{"compound": "Ge", "space_group": "Fd-3m", "system": "in tension along [211], other stresses relaxed", "method": "RPBE", "remark": "the same calculation in r2SCAN missed its lab check", "ideal tensile strength (first maximum of the true stress) [GPa]": 10.9}
{"compound": "TaN", "space_group": "Fm-3m", "system": "under uniaxial tension along [111], all other stress components relaxed", "method": "RPBE", "remark": "the same calculation in r2SCAN missed its lab check; in r2SCAN the structure is unstable, or nearly so, even before it's strained; another distortion may set in much earlier; earlier instabilities weren't tested", "ideal tensile strength (first maximum of the true stress) [GPa]": 91.7}